formula; system; functional; remark; result
an adlayer of SiF on Mo(321); 1.11 nm² cell; rev-vdW-DF2; "at best metastable in rev-vdW-DF2; a forced packing, past saturation"; "work function (12.6 per nm²) 6.22 eV; mean Bader charge per adsorbate (12.6 per nm²) -0.13 e"
the reaction Al(N(CH3)2)(Cp)* → Al(N(CH3)2)* + (Cp)* on Al/Ir-terminated IrAl(110); -; RPBE//rev-vdW-DF2; this method puts whole depositions too far uphill; reaction energy (each species adsorbed separately) -0.21 eV
gas-phase reaction InMe2(nBu) → InHMe2 + C4H8; C4H8: 1-butene; ωB97M(2)//PBE0-D3(BJ); not checked against measurements; reaction enthalpy at 298 K 96.0 kJ/mol
amorphous Si3N4 slab terminated by NH2 (4.3 nm⁻²) and NH (4.3 nm⁻²); "O atom (in C7H6O; bonded to C, and to Si of the surface) of reacted benzaldehyde (inserted into a surface Si-N bond), at a coverage of 0.86/nm²"; PBEsol ΔSCF on r2SCAN+rVV10 geometries; "its lab check passed, but had no case like this; one small patch, and a learned potential made the glass; the surface is metastable, as it has a lower form; other products may be lower"; core-level O 1s binding energy (from the vacuum level of the adsorbate-free surface, calibrated to one measured line) 536.56 eV